First-principles data

formula, space group, case, functional, remark, result, experiment
WSSe, R3m, "nanosheet, 5-layer", PBE+D3(BJ), -, mean distance to the nearest neighbour 2.453 Å; height between the outermost atoms 28.06 Å; mean spacing of the layers 6.200 Å, -
GeSb2Se2Te2, R3m, "neutral H in an interstitial position (H_i), 28-atom supercell", rVV10, -, largest shift of a host atom 0.491 Å, -
GaSe (gallium(II) selenide), -, nanosheet, PBEsol, -, hole mass (harmonic mean over directions) 3.090 m_e, -
(010)-oriented TaTiSi4 surface, Amm2, t_film = 5.3 Å, PBEsol, -, density of states within about 0.2 eV of the Fermi level 0.633 states/eV per atom, -
β-Ag2Te, P21/c, "(010) surface, 4.5 Å film", PBE, -, mean distance to the nearest neighbour 2.733 Å; distance between the film's outermost nuclei 3.426 Å; shortest distance between two atoms 2.688 Å, -
In2Al3P3As2, R3m, -, revPBE+D3(BJ), -, hole mass (harmonic mean over directions) 0.252 m_e, -
NbTa2Ge6, C222, -, PET-OMAD-S (machine-learned potential), -, lowest optical phonon at the zone centre (negative if imaginary) 101.6 cm⁻¹, -
AlAs (aluminum arsenide), -, "(110) slab, t_film = 10.0 Å", r2SCAN, -, electron affinity 4.44 eV, "AlAs (zincblende, F-43m): electron affinity = 3.5 eV (298 K)"
Sn2HfGeN4, Cm, -, MACE-MPA-0 (machine-learned potential), -, shear modulus (Hill average) 31.44 GPa; Young's modulus (Hill average) 81.59 GPa; Poisson's ratio (Hill average) 0.298, -
SnSi3Ge4, P-43m, -, GFN1-xTB (tight binding), -, volume 24.1 Å³/atom, -
AlInGa2Sb4, P-42m, -, PBEsol, -, shear modulus (Hill average) 25.82 GPa; Young's modulus (Hill average) 65.83 GPa; highest zone-centre vibration of the computed cell 307.7 cm⁻¹; energy of mixing from Al3InSb4 and InGa3Sb4 in the P-43m structure 2.615 meV/atom; Poisson's ratio (Hill average) 0.275; Vickers hardness (empirical estimate) 3.899 GPa, -
AlHfZrNbO8, I-4, -, r2SCAN, -, mean electron mass 1.42 m_e, -
C3Si3N8, Pm, "neutral Si on the C site (Si_C) (site 1 of 3), supercell size: 42 atoms, reference: pure elements", MACE-MPA-0 (machine-learned potential), -, defect formation energy -3.61 eV, -
(11-20)-oriented Mg2SSe surface, R-3m, t_film = 9.4 Å, RPBE, -, surface energy 0.77 J/m2, -
WTaS2Se2, P3m1, "neutral Se monovacancy (V_Se) (next to 3 W), 24-atom supercell", PBE+D3(BJ), -, mean outward shift of the defect site's first shell of neighbours -0.057 Å; largest shift of a host atom 0.069 Å, -
(010)-oriented AlGaScN3 surface, Imm2, t_film = 8.7 Å, PBEsol, -, ionization energy 4.55 eV, -
ZnMgO2, -, "thin (110)-oriented layer, parent-cubic {100} orientation, thickness of about 8 Å, with replacement of the outermost zinc by mercury", LDA, -, work function 3.60 eV, -
MoWO6, P4mm, "Nb on the W site (Nb_W), 1/4 substitution", AM05+U, -, theoretical widest gap near the Fermi level 0.624 eV; theoretical gap between filled and empty levels 0.000 eV, -
Co2ZrSi2, I4/mmm, "(100) surface, 5.6 Å film", rev-vdW-DF2, doubtful: it includes the strain energy of another functional's geometry, surface energy 2.84 J/m2, -
Ni5Ag2, C2/m, "(100) surface, 10.2 Å film", PET-OMat-S (machine-learned potential), -, surface energy 1.65 J/m2, -
VSe (vanadium monoselenide), P63/mmc, "(11-20) slab, t_film = 5.5 Å", PW91, not the ground state; doubtful: it includes the strain energy of another functional's geometry, surface energy 0.64 J/m2, -
Ba2K5Sb3, -, "thin (100)-oriented layer, with a thickness of about 9 Å, orientation given in the ordered crystal's own axes", PBEsol, -, lattice constant a 5.808 Å; lattice constant b 25.43 Å; mean distance to the nearest neighbour 3.489 Å; height between the outermost atoms 6.445 Å, -
Sn6ZnMgO8, -, nanosheet, PBEsol, doubtful, ionization energy 5.42 eV, -
SnGe3, P3m1, "(11-20) surface, 6.2 Å film, hydrogen-capped", r2SCAN, -, electron affinity 3.08 eV, -